| crystal | symmetry | system | method | ionization energy [eV] |
|---|---|---|---|---|
| zinc-blende BP | - | (100) face, a half-occupied layer of P termination above B, from the bulk band edges | DFT-HSE06 | 6.32 |
| molysite (FeCl$_{3}$) | - | (10-17) face, Cl termination above Fe, from the bulk band edges | DFT-HSE06 | 8.82 |
| Na$_{2}$LiGaAs$_{2}$ | Cmce, orthorhombic | (110) face, Na termination above As and Ga, from the bulk band edges | DFT-r2SCAN | 4.16 |
| Bi$_{12}$SnO$_{20}$ | I23, cubic | (100) face, 2 O termination above 2 O and 4 Bi, from the bulk band edges | DFT-r2SCAN | 4.82 |